Calculations on interstitial H in non-crystalline In2O3 (charge +1, as a hydroxyl whose O is bonded to In at 2.22 Å, In at 2.25 Å, In at 2.27 Å, with the next O 1.78 Å from H) with DFT (r2SCAN) (remark: a learned potential made the glass; this method's wavenumbers just missed their lab check) yield a harmonic O-H stretching frequency of 3374 cm-1, a length of the O–H bond of 0.985 Å and a q_Bader(H) of 0.61 e.
With rev-vdW-DF2, we obtain for CH3NC(CH3)O adsorbed on Ru(0001) a d_min(N–Ru), adsorbate N to surface Ru of 2.28 Å, a d_min(O–Ru), adsorbate O to surface Ru of 2.08 Å, a length of the longest C-N bond within the adsorbed species of 1.47 Å, an intra-adsorbate C–C bond length of 1.50 Å and an adsorbate C–O bond length of 1.27 Å.